Simulation summary

WC run on trigonal Cr₃W₄CN₆ (P3m1) (remark: doubtful: it includes the strain energy of another functional's geometry) finished: formation energy = -0.58 eV per atom